formula & system & functional & remark & result \\
\hline
CH2CH2I on Rh(111) with 6.0 preadsorbed Cl atoms per nm² & 1.01 nm² of surface per periodic cell & RPBE//rev-vdW-DF2 & the same calculation in rev-vdW-DF2 missed its lab check on clean surfaces & formation energy relative to CH4(g), HI(g) and H2(g) 2.85 eV \\
near-interface O interstitial in the m-HfO2(001)/a-SiO2 stack & 5.1 Å into the monoclinic HfO2 from interface 2, bonded to 3 Hf + 1 O at charge +2, bonded to 3 Hf at charge -2, Fermi level at the VBM of monoclinic HfO2, against O2 molecules & r2SCAN meta-GGA & one site in one model; the defect moves or rebonds away from this site; not checked against measurements & formation energy (q = 0) 1.32 eV; formation energy (q = -1) 2.45 eV; formation energy (q = -2) 3.35 eV \\
HCOO on Ru(0001) with 9.8 preadsorbed O atoms per nm² & 1.02 nm² of surface per periodic cell & optB88-vdW//rev-vdW-DF2 & the same calculation in rev-vdW-DF2 missed its lab check on clean surfaces & formation energy relative to H2O(g), CH4(g) and H2(g) 0.76 eV; shift in adsorption energy vs. the clean surface (positive if weaker) 0.22 eV \\
Si on C's site near the interface of nitrided SiO2 on the polar faces of 4H-SiC & 0.7 Å into the 4H-SiC from interface 1, the Si face, (0001), of 4H-SiC against nitrided SiO2, at a site bonded to 4 Si, Fermi level at the VBM of 4H-SiC, against Si and graphite & r2SCAN meta-GGA & one site in one model; includes a wider rearrangement of the stack; its rebonding leaves an atom further out short of a bond; not converged with the cell's size; not checked against measurements & formation energy (q = +4) 3.53 eV \\
NH2N* on Pt(111) & - & r²SCAN+rVV10//rev-vdW-DF2 & the same calculation in rev-vdW-DF2 missed its lab check & ΔE_form (ref. NH3(g) and H2(g)) 1.37 eV \\
near-interface Zn_Hf in an a-HfO2/a-InGaZn4O7 stack & 2.5 Å inside a-HfO2 from interface #1, 7 oxygen neighbours, Fermi level at the amorphous InGaZn4O7 VBM, relative to bulk hcp Zn and hcp Hf & r2SCAN meta-GGA & one site in one model; not converged with the cell's size; not checked against measurements & formation energy (q = +2) 7.77 eV \\
Ir(cod)Cp adsorbed on Ir(211) precovered with 1.6 (Cp) per nm² & 1.82 nm² cell, cod: 1,5-cyclooctadiene & RPBE//rev-vdW-DF2 & the same calculation in rev-vdW-DF2 missed its lab check on clean surfaces & formation energy (against Ir(cod)Cp(g)) 0.14 eV; shift in adsorption energy vs. the clean surface (positive if weaker) 1.42 eV \\
CH3C(CH3)NC(CH3)NCH(CH2)CH2* on Al-terminated NiAl(100) & - & optB88-vdW//rev-vdW-DF2 & the same calculation in rev-vdW-DF2 missed its lab check & formation energy relative to CH4(g), NH3(g) and H2(g) 3.96 eV \\
In on Al's site near the interface of amorphous Al2O3 on amorphous In3GaZn2O8 & 5.3 Å into the amorphous Al2O3 from interface 1, at a site bonded to 5 O, Fermi level at the VBM of amorphous In3GaZn2O8, against tetragonal In and fcc Al & r2SCAN meta-GGA & one site in one model; not checked against measurements & formation energy (q = 0) 4.57 eV \\
H interstitial defect near the HfO2–GaAs(110) interface & 0.2 Å into the GaAs from interface 2, the lower (110) face of GaAs against HfO2, bonded to 1 O at charge +1, bonded to 2 Hf at charge -1, Fermi level at the VBM of GaAs, against H2 molecules & r2SCAN meta-GGA & one site in one model; its depth differs with its charge; not checked against measurements & formation energy (q = -1) 1.03 eV \\
interstitial O in amorphous In-Ga oxide (In:Ga = 2:1) & mean over sites, Fermi level at the conduction band minimum, against ½O2 & HSE06 hybrid DFT & a learned potential made the glass; not checked against measurements, and a related check on crystals missed & defect formation energy, q = -2 -0.62 eV \\
interstitial germanium close to the interface of a HfO2/SiO2 bilayer on (001)-oriented Si0.75Ge0.25 biaxially strained to the Si lattice constant & 0.9 Å into the Si0.75Ge0.25 from interface 4, the lower (001) face of Si0.75Ge0.25 against SiO2, bonded to 3 O at charge +2, bonded to 2 Si at charge -1, Fermi level at the VBM of Si0.75Ge0.25, against Ge & HISS & one site in one model; its depth differs with its charge; not checked against measurements & formation energy (q = +2) 2.36 eV \\
Hf(CpH)Cl adsorbed on Hf/N-terminated HfN(100) & - & optB88-vdW//rev-vdW-DF2 & the same calculation in rev-vdW-DF2 missed its lab check & E_f (vs. Hf(s), CH4(g), HCl(g), H2(g)) 2.15 eV \\
SiH2I on Si-terminated tetragonal WSi2(112) with 5.6 preadsorbed I atoms per nm² & 1.24 nm² of surface per periodic cell & r²SCAN+rVV10//rev-vdW-DF2 & the same calculation in rev-vdW-DF2 missed its lab check on clean surfaces; the surface itself rearranges; the layer rearranges into a higher form than its reference, and a lower one may exist; an adsorbed state may be short-lived; the layer has a lower arrangement that the search missed; may include a further rebuilding of the surface & formation energy relative to SiH4(g), HI(g) and H2(g) -0.79 eV; shift in adsorption energy vs. the clean surface (positive if weaker) 1.06 eV \\
interstitial H near the Si3N4/GaN interfaces on both polar faces & 5.0 Å on the Si3N4 side of interface 1 (Ga-face GaN(0001)/a-Si3N4), bonded to 1 N at charge +1 and 1 Si at charge -1, EF = VBM(GaN), reservoir: H2 molecules & HISS & one site in one model; its depth differs with its charge; not checked against measurements & formation energy (q = +1) -3.10 eV \\
an N vacancy near the interface of Si3N4 on Si(111) & 3.2 Å into the amorphous Si3N4 from interface 1, at a site bonded to 3 Si, Fermi level at the VBM of Si, against N2 molecules & HSE06 hybrid DFT & one site in one model; not checked against measurements & formation energy (q = +1) 4.41 eV; formation energy (q = 0) 4.71 eV; formation energy (q = -1) 5.61 eV \\
interstitial H near the interface of nitrided SiO2 on Si(110) & 5.1 Å into amorphous SiO2 from interface 2, bonded to 1 O at charge +1 and to 1 Si at charge -1, EF at the Si VBM, H2 molecule reference & r2SCAN meta-GGA & one site in one model; not checked against measurements & formation energy (q = 0) 2.26 eV \\
interstitial F in a non-crystalline In-Ga-Zn mixed oxide (In:Ga:Zn = 1:4:1 by moles of metal) & site where it relaxes to a fluoride ion in the -1 charge state, F coordinated to Ga (1.83 Å) and Zn (2.46 Å), Fermi level at the CBM, relative to ½F2 & HSE06 hybrid DFT & a learned potential made the glass; not checked against measurements; one site in one model & defect formation energy, q = -1 -3.94 eV \\
Cl interstitial in amorphous In-Ga-O (In:Ga = 1:2) & relative to ½Cl2 with EF at the conduction band minimum, for a site whose q = -1 configuration is chloride, Cl bridging two In atoms at 2.50 and 2.77 Å & HSE06 (relaxed in HSE06) & a learned potential made the glass; not checked against measurements; one site in one model; includes a lasting rearrangement of the glass & defect formation energy, q = -1 -0.47 eV \\
Al on Hf's site near the interface of amorphous HfO2 on amorphous Al2O3 & 5.5 Å into the amorphous HfO2 from interface 2, at a site bonded to 6 O, Fermi level at the VBM of amorphous HfO2, against fcc Al and hcp Hf & HSE06 hybrid DFT & one site in one model; a hybrid's energy for a metal is a doubtful reference; not checked against measurements & formation energy (q = +1) 2.96 eV; formation energy (q = 0) 4.36 eV; formation energy (q = -1) 5.18 eV \\
zinc interstitial near the heterointerface of an amorphous Al2O3 film on amorphous InGaZn4O7 & 6.9 Å into the amorphous InGaZn4O7 from interface 2, bonded to 4 O at charge +2, Fermi level at the VBM of amorphous InGaZn4O7, against hcp Zn & HISS & one site in one model; includes a wider rearrangement of the stack; the defect moves or rebonds away from this site; not converged with the cell's size; a hybrid's energy for a metal is a doubtful reference; not checked against measurements & formation energy (q = +2) -6.98 eV \\
oxygen interstitial near the heterointerface of an amorphous La2O3 film on amorphous SiO2 & 4.4 Å into the amorphous La2O3 from interface 1, bonded to 2 La + 1 Si at charge +2, bonded to 2 La + 1 Si at charge -2, Fermi level at the VBM of amorphous La2O3, against O2 molecules & HSE06 hybrid DFT & one site in one model; the defect moves or rebonds away from this site; not checked against measurements & formation energy (q = 0) -0.24 eV \\
V_O defect in amorphous In-Y oxide, In/Y = 5/1 & average over sites, Fermi energy at the conduction band bottom, with respect to ½O2 & HSE06 hybrid DFT & a learned potential made the glass; not checked against measurements & defect formation energy, q = +2 2.85 eV \\
interstitial H near the Al2O3/InAs(001) interface, the InAs being In-terminated & 2.0 Å into the InAs from interface 2, the lower cation-terminated (001) face of InAs against Al2O3, bonded to 1 As at charge +1, bonded to 1 In at charge -1, Fermi level at the VBM of InAs, against H2 molecules & HISS & one site in one model; includes a wider rearrangement of the stack; not converged with the cell's size; not checked against measurements & formation energy (q = +1) -0.93 eV \\
interstitial F in amorphous In-Ga-Zn oxide (In:Ga:Zn = 1:1:2) & at a site where it rests at charge -1 as a fluoride ion, with F bonded to Zn at 2.01 Å, In at 2.15 Å, Fermi level at the conduction band minimum, against ½F2 & HSE06 hybrid DFT & a learned potential made the glass; not checked against measurements; one site in one model; includes a lasting rearrangement of the glass & defect formation energy, q = -1 -3.56 eV \\
SiH2I adsorbed on Si-terminated Mo3Si(110) precovered with 8.9 Si per nm² & 1.35 nm² cell & rev-vdW-DF2 & this method missed its lab check on clean surfaces & formation energy relative to SiH4(g), HI(g) and H2(g) -1.74 eV \\
SiH3 on Si-terminated NbSi2(10-12) with 16.9 Nb atoms per nm² preadsorbed & 1.53 nm² of surface per periodic cell & optB88-vdW//rev-vdW-DF2 & the same calculation in rev-vdW-DF2 missed its lab check on clean surfaces; the surface itself rearranges; the layer rearranges into a lower form than its reference; an adsorbed state may be short-lived; the layer is metastable & ΔE_form (ref. SiH4(g) and H2(g)) -2.01 eV; shift in adsorption energy vs. the clean surface (positive if weaker) -1.16 eV \\
In monovacancy near the interface of Al2O3-capped, As-terminated In0.5Ga0.5As(001) & 8.4 Å into the In0.5Ga0.5As from interface 2, the lower As-terminated (001) face of In0.5Ga0.5As against Al2O3, at a site bonded to 4 As, Fermi level at the VBM of In0.5Ga0.5As, against tetragonal In & HSE06 hybrid DFT & one site in one model; the defect moves or rebonds away from this site; a hybrid's energy for a metal is a doubtful reference; not checked against measurements & formation energy (q = +3) 2.69 eV; formation energy (q = +2) 3.03 eV; formation energy (q = 0) 3.60 eV \\
extra H atom on Al3Sc(111) (Al/Sc termination) at a pre-existing H coverage of 10.3 nm⁻² & 2.03 nm² of surface per periodic cell & optB88-vdW//rev-vdW-DF2 & the same calculation in rev-vdW-DF2 missed its lab check on clean surfaces & E_form (ref. H2(g)) -0.11 eV \\
CF3C(O)CC(CF)O on the Al/Cu-terminated (101) facet of the θ phase of CuAl2 & - & RPBE//rev-vdW-DF2 & the same calculation in rev-vdW-DF2 missed its lab check & formation energy w.r.t. H2O(g) + CH4(g) + HF(g) + H2(g) 11.22 eV \\
N dopant at the O site of amorphous In-Ga-O with cation ratio In:Ga = 1:5 & average of 4 sites where the defect anion has 1 In and 3 Ga neighbors, Fermi level at the CBM, relative to ½N2 and ½O2 & HSE06 hybrid DFT & a learned potential made the glass; not checked against measurements, and a related check on crystals missed & defect formation energy, q = -1 3.28 eV \\
atomic H adsorbed on Ni/Si-terminated NiSi(111) precovered with 1.9 (EtCp) per nm² & 1.54 nm² of surface per periodic cell & r²SCAN+rVV10//rev-vdW-DF2 & the same calculation in rev-vdW-DF2 missed its lab check on clean surfaces & E_form (ref. H2(g)) -0.73 eV \\